Computed values

hexagonal Sc3CuGa3Ge2 in P-62m | MACE-MPA-0 (machine-learned potential) | bulk modulus: 95 GPa